We ran revPBE on a (11-20) surface slab of Si5C (thickness ≈ 7 Å, indexed as {110} in the underlying cubic cell, Sn substituted for the outermost Si) and found that its theoretical energy band gap is 0.00 eV.